| Formula | Symmetry | Functional | ΔE_f [eV/atom] |
|---|---|---|---|
| trigonal TlAl(SO4)2 | P-3m1 | HSE06 | -1.76 |
| tetragonal Ru2VGa | I4/mmm | r2SCAN | -0.52 |
| WMoRe2 | P4/mmm | PBE | 0.10 |
| triclinic RuSi2BP5 | P1 | PBE | -0.37 |
| K2CuAuCl6 | I4/m | HSEsol | -1.15 |
| tetragonal Mn2GeO6 | P-421m | r2SCAN | -1.94 |
| monoclinic Li2AgO2 | C2/m | r2SCAN | -1.24 |
| monoclinic Na2AgLuCl6 | P21/c | r2SCAN | -1.99 |
| orthorhombic KAgO2 | Cmcm | LDA | -0.92 |
| monoclinic C3S2Cl4 | Pc | r2SCAN+D4 | -0.05 |
| monoclinic Li6AlP3 | Cm | LAK | -0.78 |
| NiAu | P4/mmm | PBEsol | 0.10 |